Crystal, System, Method, Remark, Result
CuPd(110)/Nb2O5(111) interface, -, r2SCAN+rVV10, this method failed a lab check: a work of adhesion's change between two substrates, reversible work per unit area to separate the interface into two free surfaces 1.08 J m⁻²; work of adhesion (limited to the metal's work of cohesion) 1.08 J m⁻²; contact angle (CA) 117 deg
antimony replacing silicon at the interface between NiSi(100) and Si(111), 1.3·10¹⁴ at./cm², HSE, the contact is strongly strained; the reference site may not be converged; an idealized interface; the same calculation in r2SCAN failed its lab check, solute segregation energy ΔE_seg referenced to a bulk-like site in Si -0.76 eV; impurity segregation energy (interface minus bulk NiSi) -0.78 eV; E(impurity in NiSi) − E(impurity in Si) 0.02 eV
"AlAs/Ga0.1875Al0.8125As heterojunction, coherently strained to (001)-oriented GaAs", -, HSE06 + spin-orbit coupling, -, conduction-band edge of the second layer above that of the first layer 0.108 eV; valence-band edge of the first layer above that of the second layer -0.112 eV; calculated bandgap of the first layer 1.971 eV; calculated bandgap of the second layer 1.967 eV
CuZn(110) on YF3(111) (β-YF3 structure), -, r2SCAN+rVV10, -, interfacial separation 2.07 angstrom
In0.8125Ga0.1875Sb/InAs0.4375Sb0.5625 on InAs0.4375Sb0.5625(001), -, HSE06 + spin-orbit coupling, a layer has next to no gap, conduction-band edge of the second layer above that of the first layer -0.371 eV; valence-band edge of the first layer above that of the second layer 0.268 eV; calculated bandgap of the first layer 0.117 eV; calculated bandgap of the second layer 0.014 eV
Ag(111)/ZrC(110) interface, -, r2SCAN+rVV10, -, interfacial separation 2.31 angstrom
Fm-3m TaN(100) on I41/amd YSi2(001), -, r2SCAN+rVV10, -, work per unit area to separate the interface into two free surfaces 1.87 J m⁻²; shortest interatomic distance across the interface 2.23 angstrom; work function of the film minus that of the substrate -1.43 eV
PtSe2 monolayer in contact with Cd(0001), -, r2SCAN+rVV10 with HSE06 band edges, "this method failed a lab check: a barrier's change between two contacts, against spectra", ΦBn 0.554 eV; ΦBp 1.187 eV
crystalline HfTiC2 on amorphous Al2O3 with 2 O/nm² between them, -, r²SCAN, a learned potential made the glass, work function Φ of the detached electrode 4.611 eV; work of separation with slabs frozen at the interface geometry 3.458 J m⁻²
F-43m ZnTe(100) on Amm2 La4O4Se3(100), -, r2SCAN+rVV10 with HSE06 band edges, -, valence-band edge of the film above that of the substrate 1.17 eV; conduction-band edge of the film above that of the substrate 0.97 eV
amorphous La0.9Hf0.1O0.94N0.4 deposited on Ge, -, r²SCAN, a learned potential made the glass; this method failed its lab check, density ρ of the insulating film 6.049 g/cm^3; optical dielectric constant of the insulator 4.835
cubic SrO(100) on top of vacancy-ordered double perovskite Cs2ZrCl6(100), -, r2SCAN+rVV10, -, work per unit area to separate the interface into two free surfaces 0.18 J m⁻²; shortest interatomic distance across the interface 3.35 angstrom; interface dipole (ID) 0.32 eV
hexagonal WN(10-10) on top of D03 Fe3Al(100), -, r2SCAN+rVV10, -, work per unit area to separate the interface into two free surfaces 3.52 J m⁻²; shortest interatomic distance across the interface 2.10 angstrom; work function of the film minus that of the substrate 0.99 eV
I4/mcm Zr2Ni(110) on P-31m SrSb2O6(11-20), -, r2SCAN+rVV10, -, shortest interatomic distance across the interface 2.00 angstrom; interface dipole (ID) -1.21 eV
KTa0.5Nb0.5O3/BaTiO3 on La0.5Bi0.5ScO3(001), -, a dielectric-dependent hybrid + spin-orbit coupling, this method failed a lab check: barrier for electrons, conduction-band edge of the second layer above that of the first layer 0.107 eV
Sc3In in contact with 4H-SiC(000-1), -, r2SCAN with HSE06 band edges, this method failed its lab check, ΦBn 1.04 eV; ΦBp 2.10 eV